{"formula": "monoclinic HfO₂", "sg": "No. 14", "case": "defect pair of a substitutional N impurity at the O site and a substitutional C impurity at the O site, charge +2, spin 1/2, on the O site with 3 Hf at a mean 2.08 Å and the O site with 3 Hf at a mean 2.08 Å, about C1 symmetry, nucleus: Hf with 6 O at 2.03 to 2.25 Å and 1 C at 2.38 Å, 2.38 Å from the atom with the most spin", "xc": "DD-PBE0 on HSE06 geometries", "remark": "hardly checked against measurements for such a metal; the orbital term is left out, and may be large; the isotropic part lacks core polarization", "isotropic ¹⁷⁷Hf hyperfine coupling a [MHz]": 45.5, "axial ¹⁷⁷Hf hyperfine coupling b (A∥ = a + 2b) [MHz]": 5.03}